Calculated properties

a mean-field microkinetic model on RPBE//rev-vdW-DF2 (worse than guessing on published processes) predicts that thermal ALD of molybdenum on Mo(110) with Mo(C₆H₆)(CO)₃ as the precursor, followed by O₃ and then H₂ (doses: 10 Pa for 2 s then 100 Pa for 10 s then 100 Pa for 10 s, with 5 s purges) (remark: this model missed its lab check; the model has no sink for the precursor's carbon, so any that stays limits growth; saturation is unsure, as dense layers rebuild the surface; no growth of Mo, with solid Mo4O11 favoured; that may be false, as this functional puts deposition too far uphill; the lack of growth may be false, as a ligand can't leave in the model) has a net Mo gain per ALD cycle at a substrate temperature of 100 °C of 0.00 atoms/nm².
a mean-field microkinetic model on optB88-vdW//rev-vdW-DF2 (worse than guessing on published processes) predicts that thermal ALD of MoSi2 on Si-terminated tetragonal MoSi2(112) from MoI4, then SiH3N(CH3)2 (doses: 10 Pa for 2 s then 100 Pa for 10 s, with 5 s purges) (remark: this model missed its lab check; growth from the precursor alone may be false; some by-products' volatility is assumed; saturation is unsure, as dense layers rebuild the surface; no growth of MoSi2, with solid MoI2 favoured; that may be false, as this functional puts deposition too far uphill; not yet steady) has a net Mo gain per ALD cycle at a substrate temperature of 100 °C of 0.0060 atoms/nm² and a net Si gain per ALD cycle at a substrate temperature of 100 °C of 0.00 atoms/nm².
a mean-field microkinetic model on r²SCAN+rVV10//rev-vdW-DF2 (worse than guessing on published processes) gives thermal ALD of Mo3Si on Si-terminated Mo3Si(110) from MoI4, then SiHCl3, then H2 (doses: 10 Pa for 2 s then 100 Pa for 10 s then 100 Pa for 10 s, with 5 s purges) (remark: this model missed its lab check; growth from the precursor alone may be false; unlimited, CVD-like growth from an endless supply of gas, off the film's composition, with solid MoI2 favoured) a net Mo gain per ALD cycle at a substrate temperature of 400 °C of 280 atoms/nm² and a net Si gain per ALD cycle at a substrate temperature of 400 °C of 210 atoms/nm².